InAl2P2Sb in I-4m2, #119 | HSE06 | theoretical Eg^dir: 1.581 eV